Calculated properties

crystal, space group, method, electron effective mass m* [m_e]
P₄S₃I₂, P1̄, r2SCAN+rVV10, 4.30
AgCuI2, Pmn21, r2SCAN+rVV10, 0.19
Sr2PbPuO6, P21/c, r²SCAN, 15.00
PdZnTeO₆, P3̄1c, r²SCAN, 1.40
BaReO4, I41/a, r²SCAN, 4.30
C10H20MgO12, P-1, r2SCAN+rVV10, 2.30
NbRuO₄, I4₁md, HSE06, 1.00
PuLa₃Rb₃S₈, R3̄m, r2SCAN+rVV10, 18.00
NaZn2(SeO3)2(OH), Pnma, r²SCAN, 1.40
Zn₂As₂O₇, C2/c, r²SCAN, 0.34
ordered RbGa₀.₅Al₀.₅S₂, Fddd, r2SCAN+rVV10, 0.45
BaV3O8, P21/m, r2SCAN+U, 10.00